Computed values

Task: estimate the GFN1-xTB (tight binding) result for rhombohedral O3Ti2 [R-3c, rhombohedral].
Answer: lowest zone-center optical phonon frequency (negative if imaginary) 150.6 1/cm

Q: What does PET-MAD-S 1.6 (machine-learned potential) give for rhombohedral Al2AsSb [R3m, rhombohedral]?
A: The lowest zone-center optical phonon frequency (negative if imaginary) is 61.19 1/cm.

Task: estimate the PET-OMat-S (machine-learned potential) result for hexagonal C2NbTa [P-6m2, hexagonal] (-0.8% isotropic strain within the (0001) plane).
Answer: lowest zone-center optical phonon frequency (negative if imaginary) 183.5 1/cm

Q: What does PET-OMAD-S (machine-learned potential) give for rhombohedral Hf3Mo8Zr [R3m, rhombohedral]?
A: The lowest zone-center optical phonon frequency (negative if imaginary) is 77.99 1/cm.